Computed values

Calculations on Cs3Zn2PaO6 in #164 with r2SCAN shifted to the HSE06 gap yield an optical absorption edge at 1 μm⁻¹ (direct transitions only) of 4.34 eV, a theoretical absorption onset relative to the band gap of 0.73 eV, an optical absorption edge at 10 μm⁻¹ (direct transitions only) of 5.09 eV, an optical absorption coefficient for vertical transitions at a wavelength of 589 nm of 0.00 per μm and a photovoltaic efficiency limit of a 0.5 μm film from direct optical transitions of 0.0 %. Calculations on CaAgRuF6 in #102 with r2SCAN shifted to the HSE06 gap yield a refractive index in the long-wavelength limit of 1.60, a high-frequency dielectric constant ε_∞ of 2.55, a refractive index at 589 nm of 1.62, a long-wavelength birefringence of 0.021, a birefringence (λ = 589 nm) of 0.021 and an optical absorption edge at 1 μm⁻¹ (direct transitions only) of 2.78 eV.